DFT results

LaCo2Ni2Zn (space group Ama2, No. 40); DFT-PBEsol; average distance d_avg from Co to the 6 nearest atoms 2.442 Å